a-SiO2/a-InGaZnO4 interface with a nearby oxygen vacancy, 0.8 Å into the amorphous InGaZnO4 from interface 1, total charge 0, reaction: among the atoms of the O vacancy + H2, a step that breaks Ga-H, In-O, In-O, In-Si and O-H and forms Ga-H, In-O, In-O and Si-H / RPBE (remark: one path at one site in one model; a more direct path may be much lower; not checked against measurements) / forward reaction barrier: 1.14 eV / reverse barrier: 1.24 eV
SiO2/Si0.75Ge0.25(110) strained to Si, Si dangling bond (backed by three Si, a centre of the Pb family) near the interface, 0.7 Å into the Si0.75Ge0.25 from interface 2, total charge +1, reaction: Si-H + H on an anion → bare Si + H2 / HISS (remark: one path at one site in one model; the H2 is bound to the site; an end point may not be fully relaxed; the same calculation in HSE06 missed its lab check) / forward reaction barrier: 0.63 eV / reverse barrier: 0.15 eV / reaction energy: 0.47 eV
a-Al2O3/a-SiO2 interface with a nearby oxygen vacancy, 1.2 Å into the amorphous Al2O3 from interface 1, total charge +2, reaction: H in the O vacancy + H on a nearby anion → the vacancy + H2 / r2SCAN meta-GGA (remark: one path at one site in one model; an end point may not be fully relaxed; more than one step, with one saddle converged; the reactants have a lower arrangement; not checked against measurements) / forward reaction barrier: 0.53 eV
unsaturated bond on a Ga atom bonded to three N atoms, close to the interface of SiO2 on the polar faces of GaN, 0.7 Å into the GaN from interface 1, the Ga face, (0001), of GaN against SiO2, total charge 0, reaction: among the atoms of Ga• + HF, a step that breaks N-Ga, Ga-F and O-H and forms Ga-H, Ga-F and Ga-O / r2SCAN meta-GGA (remark: one path at one site in one model; a more direct path may be much lower; more than one step, with one saddle converged; not checked against measurements) / forward reaction barrier: 1.80 eV / reverse barrier: 0.61 eV
V_O near the a-SiO2/β-Ga2O3(-201) interface, 1.0 Å into the β-Ga2O3 from interface 1, total charge 0, reaction: the O vacancy + H2 → 2 H on its cations / HSE06 hybrid DFT (remark: one path at one site in one model; not checked against measurements) / forward reaction barrier: 1.84 eV / reverse barrier: 2.04 eV / reaction energy: -0.20 eV
an O vacancy near the interface of amorphous Al2O3 on amorphous InGa3Zn2O8, 4.9 Å into the amorphous InGa3Zn2O8 from interface 1, total charge 0, reaction: the O vacancy + H2 → 2 H on its cations / HSE06 hybrid DFT (remark: one path at one site in one model; not checked against measurements) / forward reaction barrier: 0.89 eV / reverse barrier: 1.11 eV / reaction energy: -0.22 eV
near-interface Si dangling-bond defect backed by one N and two C at nitrided SiO2 on 4H-SiC(11-20), 0.6 Å into the 4H-SiC from interface 2, total charge 0, reaction: Si• + NH3 → Si-NH2 + H / LC-ωPBE (remark: one path at one site in one model; the bonds that change differ from those named; an end point may not be fully relaxed; not checked against measurements) / forward reaction barrier: 1.67 eV / reverse barrier: 0.71 eV / reaction energy: 0.96 eV
regular Al-O bond near the interface of Al2O3 on As-terminated In0.5Ga0.5As(001), 1.0 Å into the amorphous Al2O3 from interface 1, the upper As-terminated (001) face of In0.5Ga0.5As against Al2O3, total charge 0, reaction: Al-O + H2O → Al-OH + H-O / HISS (remark: one path at one site in one model; the bonds that change differ from those named; the reactants have a lower arrangement; not checked against measurements) / forward reaction barrier: 1.09 eV / reaction energy: -1.81 eV
a Si dangling bond (backed by two Si and one O) near the interface of HfO2/SiO2 on Si(001), 0.6 Å into the Si from interface 1, the upper (001) face of Si against SiO2, total charge 0, reaction: Si• + H2O → Si-OH + H / HISS (remark: one path at one site in one model; the molecule starts bonded to another atom; the released atom ends up bonded, not free; an end point may not be fully relaxed; not checked against measurements) / forward reaction barrier: 2.30 eV
O dangling bond (backed by one Ge) near the interface of GeO2 on Ge(001), 5.0 Å into the amorphous GeO2 from interface 2, total charge 0, reaction: O-H → bare O + H on a nearby anion / r2SCAN meta-GGA (remark: one path at one site in one model; not checked against measurements) / forward reaction barrier: 1.87 eV / reverse barrier: 0.23 eV / reaction energy: 1.64 eV
near-interface trivalent silicon (two N back bonds, one O back bond), Si2N2O on Si(001), 3.4 Å into the amorphous Si2N2O from interface 2, total charge 0, reaction: Si-H → bare Si + H on a nearby anion / RPBE (remark: one path at one site in one model; a route with other bond changes is lower; not checked against measurements) / forward reaction barrier: 2.57 eV / reverse barrier: 0.36 eV
regular O site near the interface between amorphous InGa3Zn2O8 and amorphous HfO2 on top of it, 5.8 Å into the amorphous HfO2 from interface 1, total charge +1, reaction: O-H → H on another O, sought towards the channel's middle / HISS (remark: one path at one site in one model; an end point may not be fully relaxed; the reactants have a lower arrangement; not checked against measurements) / forward reaction barrier: 0.35 eV / reaction energy: 0.01 eV
Si2N• center near the Si3N4/Si(001) interface, 1.6 Å into the amorphous Si3N4 from interface 1, total charge +1, reaction: N-H + H in a bond of the channel → bare N + H2 / HSE06 hybrid DFT (remark: one path at one site in one model; not checked against measurements) / forward reaction barrier: 2.61 eV
a-Al2O3/a-InGaZn4O7 interface with a nearby oxygen vacancy, 0.1 Å into the amorphous Al2O3 from interface 1, total charge +1, reaction: H in the O vacancy → the vacancy + H on a nearby anion / HSE06 hybrid DFT (remark: one path at one site in one model; not checked against measurements) / forward reaction barrier: 1.52 eV / reverse barrier: 0.99 eV / reaction energy: 0.53 eV
Si dangling bond (backed by two O and one Ge) near the interface of SiO2 on Ge(001), 1.1 Å into the amorphous SiO2 from interface 2, total charge +1, reaction: Si-H + H on an anion → bare Si + H2 / HISS (remark: one path at one site in one model; the bonds that change differ from those named; the reactants have a lower arrangement; the same calculation in HSE06 missed its lab check) / forward reaction barrier: 0.83 eV / reaction energy: -0.48 eV
undercoordinated Si atom with one dangling bond and one bond each to Ge, O and Si in the vicinity of the interface of SiO2 with strained Si0.5Ge0.5(001) lattice-matched to Si, 0.7 Å into the Si0.5Ge0.5 from interface 2, total charge +1, reaction: among the atoms of Si-H + H on an anion, a step that breaks O-H and forms H-H / HISS (remark: one path at one site in one model; a more direct path may be much lower; the H2 is bound to the site; the same calculation in HSE06 missed its lab check) / forward reaction barrier: 0.27 eV / reverse barrier: 0.08 eV
Si dangling bond (backed by one Ge, one O and one Si) near the interface of HfO2/SiO2 on Si0.75Ge0.25(001) strained to Si, 0.6 Å into the Si0.75Ge0.25 from interface 1, the upper (001) face of Si0.75Ge0.25 against SiO2, total charge 0, reaction: Si-H + HF → Si-F + H2 / r2SCAN meta-GGA (remark: one path at one site in one model; not checked against measurements) / forward reaction barrier: 0.75 eV / reverse barrier: 2.36 eV / reaction energy: -1.62 eV
an S vacancy near the interface of amorphous HfO2 on monolayer MoS2, 1.5 Å into the monolayer MoS2 from interface 1, total charge 0, reaction: the S vacancy + H2 → 2 H on its cations / HSE06+D3(BJ) (remark: one path at one site in one model; a lower spin state wasn't relaxed; not checked against measurements) / forward reaction barrier: 0.32 eV / reverse barrier: 1.00 eV
unsaturated bond on a Si atom bonded to three N atoms, close to the interface of Si3N4 on the polar faces of Al0.25Ga0.75N, 1.0 Å into the amorphous Si3N4 from interface 2, the N face, (000-1), of Al0.25Ga0.75N against Si3N4, total charge +1, reaction: Si-H + H on an anion → bare Si + H2 / r2SCAN meta-GGA (remark: one path at one site in one model; not checked against measurements) / forward reaction barrier: 1.84 eV
interface between SiO2 and Si(001), Si dangling bond (backed by three Si, a model of the Pb1 centre) near the interface, 0.6 Å into the Si from interface 2, total charge 0, reaction: Si-H → bare Si + H in a nearby bond / RPBE (remark: one path at one site in one model; the same calculation in HSE06 missed its lab check) / forward reaction barrier: 2.42 eV / reverse barrier: 0.59 eV / reaction energy: 1.83 eV
In dangling bond with two P and one O back bonds near the interface between HfO2 and In-terminated InP(001), 0.9 Å into the InP from interface 2, the lower cation-terminated (001) face of InP against HfO2, total charge +1, reaction: In-H + H in a bond of the channel → bare In + H2 / HSE06 hybrid DFT (remark: one path at one site in one model; the bonds that change differ from those named; the reactants have a lower arrangement; not checked against measurements) / forward reaction barrier: 0.44 eV
a regular Hf-O bond near the interface of amorphous HfO2 on amorphous InGaZn4O7, 0.9 Å into the amorphous HfO2 from interface 1, total charge 0, reaction: Hf-O + H2 → Hf-H + H-O / RPBE (remark: one path at one site in one model; the reactants have a lower arrangement; not checked against measurements) / forward reaction barrier: 0.26 eV / reaction energy: -0.53 eV
near-interface trivalent silicon (two N back bonds, one O back bond), Si4O5N2 on Si(001), 1.9 Å into the amorphous Si4O5N2 from interface 1, total charge 0, reaction: Si-H + H′2 → Si-H′ + HH′ / RPBE (remark: one path at one site in one model; not checked against measurements) / forward reaction barrier: 2.71 eV / reverse barrier: 2.78 eV / reaction energy: -0.07 eV
•Ga≡N3 defect near the Al2O3/Al0.25Ga0.75N(0001) interface, 0.9 Å into the Al0.25Ga0.75N from interface 1, the Ga face, (0001), of Al0.25Ga0.75N against Al2O3, total charge 0, reaction: Ga-H + HF → Ga-F + H2 / HISS (remark: one path at one site in one model; an end point may not be fully relaxed; not checked against measurements) / forward reaction barrier: 0.33 eV
•N≡Ga3 center near the interface of Al2SiO5 on GaN(0001), 1.1 Å into the GaN from interface 2, the N face, (000-1), of GaN against Al2SiO5, total charge 0, reaction: N• + H2 → N-H + H / HSE06 hybrid DFT (remark: one path at one site in one model; the start was held apart, and is no minimum; the released atom ends up bonded, not free; a doubtful saddle; no saddle lies above both ends; not checked against measurements) / forward reaction barrier: 0.00 eV
dangling bond on a Ga atom back-bonded to two As and one O, near the interface between Al2O3 and GaAs(001) terminated by Ga, 0.5 Å into the GaAs from interface 2, the lower cation-terminated (001) face of GaAs against Al2O3, total charge 0, reaction: Ga• + H2 → Ga-H + H / HSE06 hybrid DFT (remark: one path at one site in one model; the released atom ends up bonded, not free; not checked against measurements) / forward reaction barrier: 0.63 eV / reverse barrier: 0.56 eV / reaction energy: 0.07 eV
Si dangling bond with two Si and one O back bonds near the Si(001)/Al2O3 interface, 0.6 Å into the Si from interface 1, the upper (001) face of Si against Al2O3, total charge 0, reaction: Si-H → H in one of that atom's back bonds / HISS (remark: one path at one site in one model; the same calculation in HSE06 missed its lab check) / forward reaction barrier: 2.28 eV / reverse barrier: 0.11 eV / reaction energy: 2.16 eV
an O vacancy near the interface of amorphous SiO2 on monolayer MoS2, 2.5 Å into the amorphous SiO2 from interface 1, total charge 0, reaction: Si-Si + H2O → Si-OH + H-Si / HISS (remark: one path at one site in one model; the reactants have a lower arrangement; not checked against measurements) / forward reaction barrier: 1.14 eV / reaction energy: -2.44 eV
single oxygen vacancy near the interface between (100)-oriented orthorhombic Hf0.5Zr0.5O2 and the amorphous SiO2 beneath it, 1.8 Å into the amorphous SiO2 from interface 1, total charge 0, reaction: Si-Si + H2O → Si-OH + H-Si / RPBE (remark: one path at one site in one model; the bonds that change differ from those named; not checked against measurements) / forward reaction barrier: 2.22 eV / reverse barrier: 1.45 eV / reaction energy: 0.77 eV
threefold-coordinated Ge atom with one dangling bond and three Ge neighbours, near the interface between HfO2 and Ge(001), 0.7 Å into the Ge from interface 2, the lower (001) face of Ge against HfO2, total charge +1, reaction: Ge-H + H in a bond of the channel → bare Ge + H2 / HISS (remark: one path at one site in one model; an end point may not be fully relaxed; may include a change elsewhere in the stack; more than one step, with one saddle converged; the reactants have a lower arrangement; not checked against measurements) / forward reaction barrier: 0.93 eV
an O vacancy near the interface of amorphous Al2O3 on amorphous InGaZnO4, 1.4 Å into the amorphous Al2O3 from interface 2, total charge 0, reaction: the O vacancy + H2 → 2 H on its cations / RPBE (remark: one path at one site in one model; not checked against measurements) / forward reaction barrier: 1.40 eV / reverse barrier: 1.73 eV / reaction energy: -0.33 eV
a-HfO2/a-In2O3 interface with a nearby oxygen vacancy, 2.6 Å into the amorphous In2O3 from interface 2, total charge +1, reaction: H in the O vacancy → the vacancy + H on a nearby anion / HSE06 hybrid DFT (remark: one path at one site in one model; may include a change elsewhere in the stack; not checked against measurements) / forward reaction barrier: 1.33 eV